{"compound": "freestanding (101)-oriented tetragonal HfO2 (P42/nmc) thin film with a thickness of 5 cation layers", "system": "indexing cell 3.6 × 3.6 × 5.2 Å, biaxial strain: +1.5%, adsorbates: none", "method": "r2SCAN+rVV10", "remark": "not checked against measurements", "xx component of the bulk stress tensor at equal strain (x along the 7.24 Å in-plane cell vector, positive for tension) [GPa]": 4.57, "yy component of the bulk stress tensor at equal strain (x along the 7.24 Å cell vector, z along the film normal, positive for tension) [GPa]": 2.21, "abs(σxy) of the bulk at equal strain (x ∥ 7.24 Å cell edge, xy = film plane) [GPa]": 0.01}